Calculated properties

Al₄CdMgO₈ (space group F4̄3m) by PET-MAD-S 1.6 (machine-learned potential) => bulk modulus B 188 GPa
AlAuSe₂ (space group I4̄2d) by r2SCAN+D3(BJ) => orientationally averaged effective hole mass (harmonic average) 0.277 m_0